monoclinic ordered NbW2.5Mo2.5 (C2/m, no. 12) / MS2 / DOS near EF (about ±0.4 eV) 0.454 states/eV per atom
Ti2Sn (I4/mmm), neutral O interstitial, 27-atom cell / HSE06 / DOS near EF (about ±0.4 eV) 0.616 states/eV per atom